DFT-PBEsol predicts that CoCu<sub>8</sub> (I4/mmm) has a bulk modulus of 172 GPa.
MACE-MPA-0 (machine-learned potential) predicts that IrCo<sub>3</sub>Si<sub>2</sub> (Pmc2<sub>1</sub>) has a bulk modulus of 237 GPa.
SOGGA11 predicts that VMoC (P3m1) has a bulk modulus of 223 GPa.
MACE-MPA-0 (machine-learned potential) gives In<sub>4</sub>Bi<sub>3</sub>SbS<sub>8</sub> (R-3m) a bulk modulus of 69 GPa.
DFT-r2SCAN predicts that thortveitite-type Y<sub>2</sub>Si<sub>2</sub>O<sub>7</sub> has a bulk modulus of 149 GPa. As measured, Y2Si2O7 (γ, P21/c) has a bulk modulus of 112 GPa (ceramic).
DFT-PBEsol gives Pt2PdSi4 (R-3m) a bulk modulus of 171 GPa.
DFT-r2SCAN predicts that BaCaP<sub>2</sub> (P-6m2) has a bulk modulus of 47 GPa.
DFT-PBEsol gives VMo<sub>2</sub>B<sub>2</sub> (P4/mbm) a bulk modulus of 311 GPa.
MACE-MPA-0 (machine-learned potential) predicts that CaCuBi (P6<sub>3</sub>mc) has a bulk modulus of 45 GPa.
DFT-PBEsol gives La2NiN2 (Fmmm) a bulk modulus of 122 GPa.
HISS gives Mg<sub>3</sub>Zr<sub>2</sub> (R-3m) a bulk modulus of 57 GPa.
DFT-PBEsol predicts that MgNiSi (Pnma) has a bulk modulus of 117 GPa.
vdW-DF2 gives Na<sub>2</sub>LaYS<sub>4</sub> (P2/m) a bulk modulus of 41 GPa.
DFT-PBEsol gives CaNiAsN (P4/nmm) a bulk modulus of 112 GPa.
DFT-r2SCAN gives RbNaPb<sub>2</sub>As<sub>2</sub> (Cm) a bulk modulus of 24 GPa.
DFT-PBEsol gives ScRuCo<sub>2</sub>C (P4/mmm) a bulk modulus of 239 GPa.
MACE-MPA-0 (machine-learned potential) gives Ba<sub>3</sub>In<sub>2</sub>Sb<sub>4</sub> (C2/m) a bulk modulus of 25 GPa.
PET-OMAD-S (machine-learned potential) predicts that RhAuSn<sub>2</sub> (P-3m1) has a bulk modulus of 111 GPa.
DFT-r2SCAN predicts that YPo (Fm-3m) has a bulk modulus of 57 GPa.
DFT-r2SCAN gives NaPb<sub>4</sub>B<sub>3</sub>N<sub>6</sub> (Im-3m) a bulk modulus of 82 GPa.
DFT-PBEsol predicts that Cs3K3TeS2Se3 (R3) has a bulk modulus of 15 GPa.
MACE-MPA-0+D3(BJ) (machine-learned potential) predicts that Sc<sub>8</sub>Se<sub>6</sub>TeS<sub>5</sub> (P2/m) has a bulk modulus of 42 GPa.
DFT-PBEsol predicts that Ta2Ti3WMo10 (Pmmm) has a bulk modulus of 240 GPa.
DFT-r2SCAN gives Ti<sub>5</sub>Cu<sub>2</sub>Ni (I4/mmm) a bulk modulus of 138 GPa.